Task: estimate the r2SCAN result for CsRbPa2Se6 [No. 225].
Answer: net spin moment 0.00 μ_B/atom